- initially clean NiAl(110) after adsorption of 26.0 O atoms per nm², 0.92 nm² cell: r2SCAN+rVV10 (remark: a rebuilt layer, which a real surface needn't reach) mean interatomic distance, prior to modification, along the Al–Ni back bonds that stay intact, for surface Al binding 4 added O 2.533 Å, mean d(Al–Ni) of intact back bonds, post-modification, surface Al with 4 added O 3.014 Å